Simulation summary

crystal, space group, case, functional, E_surf [J m-2]
monoclinic Ge5SSe2Te2, Cm, "(010) facet, 4.0 Å thick layer", DFT-PBEsol, 0.26